With r2SCAN+rVV10, we obtain for orthorhombic AuLa₃N [Pnma] an electronic density of states N(EF) with SO coupling of 0.56 per eV per atom.
With r2SCAN, we obtain for rhombohedral PdIr₂Sc₄ [R3̄m] an electronic density of states N(EF) with SO coupling of 0.56 per eV per atom.